LDA run on NiCo2Ge2 in P3m1, No. 156 finished: min. optical phonon freq. at Γ (imag. as negative) = 98.65 1/cm
PET-OMAD-S (machine-learned potential) run on ScZrGa2Ge2 in Amm2, No. 38 finished: min. optical phonon freq. at Γ (imag. as negative) = 103.3 1/cm
PBE run on CoPdNi in P3m1, No. 156 finished: min. optical phonon freq. at Γ (imag. as negative) = 89.05 1/cm
PET-OMat-S (machine-learned potential) run on TiTaAl4 in P2/m, No. 10 finished: min. optical phonon freq. at Γ (imag. as negative) = 113.1 1/cm
MACE-MPA-0 (machine-learned potential) run on BaAl2P2 in P6_3/mmc, No. 194 finished: min. optical phonon freq. at Γ (imag. as negative) = 50.45 1/cm
PET-MAD-S 1.6 (machine-learned potential) run on ordered MoGe0.5Si1.5 in Amm2, No. 38 finished: min. optical phonon freq. at Γ (imag. as negative) = 184.7 1/cm
LDA run on Hf2N2ClBr in R3m, No. 160 finished: min. optical phonon freq. at Γ (imag. as negative) = 93.57 1/cm
MACE-MPA-0 (machine-learned potential) run on Ba2Mg in I4/mcm, No. 140 finished: min. optical phonon freq. at Γ (imag. as negative) = -35.41 1/cm
SevenNet-0 (machine-learned potential) run on Ti6CN5 in C2/m, No. 12 finished: min. optical phonon freq. at Γ (imag. as negative) = 152.2 1/cm
SevenNet-l3i5 (machine-learned potential) run on Ga3PAsSb in P3m1 finished: min. optical phonon freq. at Γ (imag. as negative) = 51.14 1/cm
PBE run on K2PbSiTe4 in C2/m, No. 12 finished: min. optical phonon freq. at Γ (imag. as negative) = 34.39 1/cm
PBE+D3(BJ) run on 2H-lead(II) iodide, two-dimensional (2D) nanosheet, number of layers: 1 finished: min. optical phonon freq. at Γ (imag. as negative) = 60.88 1/cm
r2SCAN+rVV10 run on InGaSe3 in R3m finished: min. optical phonon freq. at Γ (imag. as negative) = 38.29 1/cm
PBEsol run on IrCo2Ga3 in P4/mmm, No. 123 finished: min. optical phonon freq. at Γ (imag. as negative) = 84.18 1/cm
PBE run on RuNiSi4 in P4/mmm, No. 123 finished: min. optical phonon freq. at Γ (imag. as negative) = 121.8 1/cm
LDA run on TiBrCl in P4/nmm, No. 129 finished: min. optical phonon freq. at Γ (imag. as negative) = 16.12 1/cm
PBEsol run on NbSi2C3 in P3m1 finished: min. optical phonon freq. at Γ (imag. as negative) = 73.56 1/cm
PBEsol run on ordered GaAs0.8Sb0.2 in Imm2, No. 44 finished: min. optical phonon freq. at Γ (imag. as negative) = 50.71 1/cm
LDA run on CdHgSSe in P3m1, No. 156 finished: min. optical phonon freq. at Γ (imag. as negative) = 27.59 1/cm
PBE run on Ni3In2Sb2 in Cm, No. 8 finished: min. optical phonon freq. at Γ (imag. as negative) = 86.64 1/cm
PET-OMAD-S (machine-learned potential) run on Hf4ZnSi in I422, No. 97 finished: min. optical phonon freq. at Γ (imag. as negative) = 86.81 1/cm
PBE run on TiNbRu2 in P4/mmm, No. 123 finished: min. optical phonon freq. at Γ (imag. as negative) = 135.0 1/cm
PBEsol run on Ti2AgCu in P4mm finished: min. optical phonon freq. at Γ (imag. as negative) = 154.0 1/cm
PET-OMat-S+D3(BJ) (machine-learned potential) run on BiSb3Se3Te3 in Cm, No. 8 finished: min. optical phonon freq. at Γ (imag. as negative) = 43.00 1/cm
PBEsol run on InAlCO in P3m1 finished: min. optical phonon freq. at Γ (imag. as negative) = 123.1 1/cm
SevenNet-0 (machine-learned potential) run on FePtNi in P3m1, No. 156 finished: min. optical phonon freq. at Γ (imag. as negative) = 65.80 1/cm
SevenNet-l3i5+D3(BJ) (machine-learned potential) run on ordered Ga0.8Al0.2Sb in R3m, No. 160 finished: min. optical phonon freq. at Γ (imag. as negative) = 26.38 1/cm
PET-MAD-S 1.6+D3(BJ) (machine-learned potential) run on GaAlSe3 in Cm finished: min. optical phonon freq. at Γ (imag. as negative) = 57.60 1/cm
MACE-MPA-0 (machine-learned potential) run on LaYSb2 in R-3m, No. 166 finished: min. optical phonon freq. at Γ (imag. as negative) = 101.2 1/cm
MACE-MPA-0 (machine-learned potential) run on PdNi4 in R-3m, No. 166 finished: min. optical phonon freq. at Γ (imag. as negative) = 76.35 1/cm
PBE run on Zr3MoN4 in P-6m2, No. 187 finished: min. optical phonon freq. at Γ (imag. as negative) = 29.73 1/cm
SevenNet-0 (machine-learned potential) run on zinc metastannate in C2/m, No. 12 finished: min. optical phonon freq. at Γ (imag. as negative) = 69.63 1/cm